Q: What does r2SCAN+rVV10 give for the reaction Ta-O + H2 → Ta-H + H-O of one molecule with one Ta-O bond in amorphous Ta2O5 (at one 1.95 Å bond picked as typical, with the attacked Ta bonded to 6 O, and the leaving O to 2 Ta at an angle of 145° to the bond, with the molecule beside it, before it reacts) (remark: a learned potential made the glass)?
A: The distance from the attacked Ta to the leaving O is 1.94 Å, the distance from the attacked Ta to the molecule's attacking H is 3.26 Å, the distance from the molecule's attacking H to the transferred H is 0.75 Å and the distance from the leaving O to the transferred H is 3.53 Å.